DFT results

| Crystal | Case | Functional | Remark | ε(+4/+3) − E_VBM, a-In2O3 [eV] | ε(+3/+2) − E_VBM, a-In2O3 [eV] |
|---|---|---|---|---|---|
| an O vacancy with 2 N in place of 2 O beside it near the interface of amorphous HfO2 on amorphous In2O3 | 2.4 Å into the amorphous In2O3 from interface 1 | r²SCAN | one site in one model; the glass itself may hold the carrier; a nearby site is lower; a lower state of another sort isn't counted; the same calculation in HSE06 missed its lab check | 0.03 | 0.63 |